First-principles data

At the r²SCAN level, interstitial C in monoclinic HfO2 (space group P21/c) (neutral) (remark: its structure depends on the supercell's size) shows a nearest-neighbor C–Hf distance of 2.18 Å, a C–Hf stretching force constant for the nearest Hf atom of 13.6 eV/Å², a 2nd shortest C-Hf interatomic distance around C of 2.30 Å, a radial C–Hf force constant kr (2nd closest neighbouring Hf atom) of 7.8 eV/Å², a C–O distance (4th nearest O atom) of 2.55 Å and a spring constant along the line from carbon to the 4th closest oxygen atom of 2.1 eV/Å².